rev-vdW-DF2 run on CH3CH(CH2)CH3 adsorbed on Al/Cu-terminated η2-CuAl(001) (axes b < c < a) finished: shortest bond from adsorbate C to surface Al = 2.02 Å, C-C bond length within the adsorbate = 1.53 Å
rev-vdW-DF2 run on adsorbed C2 on IrAl(110) (mixed Al/Ir termination, Al precoverage 15.6 nm⁻²), periodic surface cell of 1.02 square nanometres (remark: the surface itself rearranges) finished: shortest bond from adsorbate C to surface Al = 2.02 Å, C-C bond length within the adsorbate = 1.30 Å
rev-vdW-DF2 run on adsorbed C2H2 on RhAl(110) (mixed Al/Rh termination, Al precoverage 15.8 nm⁻²), periodic surface cell of 1.01 square nanometres (remark: the surface itself rearranges) finished: shortest bond from adsorbate C to surface Al = 1.96 Å, C-H bond length within the adsorbate = 1.10 Å, C-C bond length within the adsorbate = 1.50 Å